DFT results

Crystal, Symmetry, System, Method, Remark, Result
GaAs, -, "vacancy–N complex (VGa–NAs), charge -1, spin 1, about Cs symmetry, nucleus: As with 4 Ga at 2.45 to 2.49 Å, 4.09 Å from the atom with the most spin, mean of 2 alike", PBEsol on HSE06 geometries, -, eQV_zz/h at the ⁷⁵As nucleus 10.1 MHz; local spin population from Voronoi analysis 0.038 electrons
Si, -, "Zn–As complex (ZnSi–AsSi), charge 0, spin 1/2, about Cs symmetry, nucleus: As with 3 Si at 2.39 Å and 1 Zn at 2.45 Å, part of the defect, 3.93 Å from the atom with the most spin", r2SCAN on HSE06 geometries, -, eQV_zz/h at the ⁷⁵As nucleus -103 MHz; local spin population from Voronoi analysis 0.004 electrons
4H-SiC, P63mc, "As on Si's site next to a vacancy of Si, 4H polytype, charge -2, spin 1/2, on the quasi-cubic site of Si and the quasi-cubic site of Si, about C1 symmetry, nucleus: As with 4 C at 1.81 to 1.96 Å, part of the defect, 4.87 Å from the atom with the most spin", PBEsol on HSE06 geometries, -, eQV_zz/h at the ⁷⁵As nucleus -79.1 MHz; local spin population from Voronoi analysis 0.002 electrons
diamond (C), -, "As–vacancy pair (VC–AsC), charge +1, spin 1, about D3d symmetry, nucleus: As with 6 C at 2.02 Å, part of the defect, 2.02 Å from the atom with the most spin", HSE06 hybrid DFT, -, eQV_zz/h at the ⁷⁵As nucleus 57.0 MHz; nuclear quadrupole coupling asymmetry η 0.00; local spin population from Voronoi analysis -0.025 electrons; local s-channel spin population (PAW-sphere projection) -0.024 electrons; integrated p spin density inside the atomic PAW sphere -0.081 electrons; N_d↑ − N_d↓ in the atom's PAW sphere 0.091 electrons
monoclinic HfO2, P21/c, "As on Hf's site, charge 0, spin 1/2, about C1 symmetry, nucleus: As with 3 O at 1.79 to 1.81 Å, part of the defect and with the most spin", HSE06 hybrid DFT, this charge is never the stable one, eQV_zz/h at the ⁷⁵As nucleus -83.8 MHz; nuclear quadrupole coupling asymmetry η 0.19; local spin population from Voronoi analysis 0.343 electrons; local s-channel spin population (PAW-sphere projection) 0.209 electrons; integrated p spin density inside the atomic PAW sphere 0.104 electrons; N_d↑ − N_d↓ in the atom's PAW sphere -0.003 electrons
alpha-quartz SiO2, -, "F–As complex (FO–AsSi), charge -1, spin 1/2, about C1 symmetry, nucleus: As with 3 O at 1.83 to 2.04 Å, part of the defect and with the most spin", r2SCAN on HSE06 geometries, this charge is never the stable one, eQV_zz/h at the ⁷⁵As nucleus -264 MHz; local spin population from Voronoi analysis 0.670 electrons
GaN, -, "As replacing Ga (AsGa), charge +1, spin 1/2, about C3v symmetry, nucleus: As with 4 N at 1.91 to 2.16 Å, part of the defect, 2.16 Å from the atom with the most spin", HSE06 hybrid DFT, this charge is never the stable one, eQV_zz/h at the ⁷⁵As nucleus -31.9 MHz; nuclear quadrupole coupling asymmetry η 0.00; local spin population from Voronoi analysis 0.188 electrons; local s-channel spin population (PAW-sphere projection) 0.171 electrons; integrated p spin density inside the atomic PAW sphere 0.001 electrons; N_d↑ − N_d↓ in the atom's PAW sphere -0.001 electrons
AlN, -, "As replacing N (AsN), charge +3, spin 1/2, about C1 symmetry, nucleus: As with 1 N at 1.97 Å and 4 Al at 2.28 to 2.53 Å, part of the defect and with the most spin", HSE06 hybrid DFT, -, eQV_zz/h at the ⁷⁵As nucleus -374 MHz; nuclear quadrupole coupling asymmetry η 0.24; local spin population from Voronoi analysis 0.512 electrons; local s-channel spin population (PAW-sphere projection) 0.003 electrons; integrated p spin density inside the atomic PAW sphere 0.307 electrons; N_d↑ − N_d↓ in the atom's PAW sphere 0.005 electrons